a-InZnO (In:Zn = 1:3), O atom (bonded to 1 In and 2 Zn; 2.59 Å from the defect) at interstitial H (charge -1; as H on metal; nearest metals Zn at 1.7 Å, In at 1.9 Å, Zn at 2.2 Å, In at 2.5 Å and Zn at 2.9 Å) by LAK on r2SCAN geometries (remark: such values missed their lab check; a learned potential made the glass; usually not the lowest form at this charge) -> ¹⁷O C_Q 2.18 MHz
a-InZnO (In:Zn = 2:1), O atom (bonded to 4 In; 3.27 Å from the defect) at an O vacancy (charge 0; the missing O was bonded to 4 In; nearest metals In at 2.0 Å, In at 2.0 Å, In at 2.5 Å, In at 2.6 Å and In at 3.3 Å) by LAK on r2SCAN geometries (remark: such values missed their lab check; a learned potential made the glass; it may ionize in a larger cell; includes a lasting rearrangement of the glass) -> ¹⁷O C_Q 2.09 MHz
gas-phase dissociative electron attachment e⁻ + SiCl3(NEtMe) → SiCl3⁻ + NEtMe by CCSD(T)//ωB97X-D3(BJ) (remark: not checked against measurements) -> thermochemical onset at 0 K 1.33 eV
diamond cubic Si [Fd-3m], Ge-Au pair (GeSi–AuSi), charge 0, spin 3/2, about C3v symmetry, nucleus: Si with 3 Si at 2.35 Å and 1 Ge at 2.38 Å, 3.96 Å from the atom with the most spin, mean of 3 alike by PBEsol on HSE06 geometries (remark: the ground state is unsure) -> Voronoi atomic spin population ρ 0.046 electrons
adsorbate-free wurtzite-type ZnO(10-10), C atom (in C6H18N3Sn; bonded to 3 H and N; one of 6 alike) of the adsorbed product of the step Sn(NMe2)4 → Sn(NMe2)3* + NMe2*, at a coverage of 0.75/nm² by r2SCAN ΔSCF on r2SCAN+rVV10 geometries (remark: its lab check passed, but had no case like this; the product may have lower forms) -> C 1s BE (vs. E_vac of the adsorbate-free surface, one-point calibration to experiment) 291.32 eV
gaseous Br2, name: bromine by G0W0@ωB97X-D3(BJ)//ωB97X-D3(BJ) -> binding energy of occupied level 1 counted down from the HOMO, degenerate levels counted once 10.6 eV, binding energy of occupied level 2 counted down from the HOMO, degenerate levels counted once 12.9 eV, binding energy of occupied level 3 counted down from the HOMO, degenerate levels counted once 14.4 eV
AlN(10-10) (clean surface), F atom (bonded to C; F-C 1.33 Å) of intact adsorbed octafluorocyclobutane, at a coverage of 1.08/nm² by r2SCAN ΔSCF on r2SCAN+rVV10 geometries (remark: not checked against measurements; less sure, as electrons probably drifted into a level that the hole pulls down) -> F 1s XPS chemical shift referenced to the F atom bonded to C in the free C4F8 molecule -0.45 eV, final-state term of ΔBE(F 1s) vs. gas-phase C4F8 (reference F bonded to C) -1.48 eV
clean AlAs(110), reaction GeH4(g) → GeH3* + H* (dissociative adsorption; GeH3 goes to the Al atom and H to the As atom) at two bonded surface atoms (bare Al and bare As), 1.36 nm² cell by r2SCAN+rVV10 -> outward dipole moment of the cell at the transition state relative to the unreacted surface -0.01 e Å, change in the cell's outward dipole with the products adsorbed, from the surface before the step -0.12 e Å